Calculated properties

Within r2SCAN, CaCu2In2 intermetallic (C2/m, monoclinic) is found to have a formation enthalpy of -0.28 eV per atom.
Within r²SCAN+rVV10, C13H11CuN3O5S (P1) is found to have a formation enthalpy of -0.15 eV per atom.
SrCu2SeS (Cmcm) was studied in r2SCAN, where its formation enthalpy equals -1.01 eV per atom.
Within r2SCAN, Rh2GeSb (Pmc2_1, orthorhombic) is found to have a formation enthalpy of -0.56 eV per atom.
Within r2SCAN, CoNi (I41/amd) is found to have a formation enthalpy of -0.01 eV per atom.
Within r²SCAN+rVV10, ordered CrTeI0.5Cl0.5 (Pmm2, orthorhombic) is found to have a formation enthalpy of -0.71 eV per atom.
Mg2TiTa2N6 (magnesium titanium tantalum nitride) (C2/m, monoclinic) was studied in r2SCAN, where its formation enthalpy equals -1.31 eV per atom.
Within r²SCAN+rVV10, AlCsP2TeS6 (C2, monoclinic) is found to have a formation enthalpy of -0.69 eV per atom.
LaMgPd4Sn2 intermetallic (R-3m, rhombohedral) was studied in r2SCAN, where its formation enthalpy equals -0.75 eV per atom.
Within r2SCAN, Y5RuGe2 (yttrium ruthenium germanide) (Pnma, orthorhombic) is found to have a formation enthalpy of -0.73 eV per atom.
W6MoCr intermetallic (P4/mmm, tetragonal) was studied in r2SCAN, where its formation enthalpy equals 0.07 eV per atom.
Within r2SCAN, ordered V3Ga0.25Al0.75 (Pmmm, orthorhombic) is found to have a formation enthalpy of -0.20 eV per atom.